r2SCAN+rVV10 predicts that the (2 0 1) facet of tetragonal Pt2Sc2SnTe (P-4m2, tetragonal) (remark: may be polar) has an E_surf of 1.53 J/m2.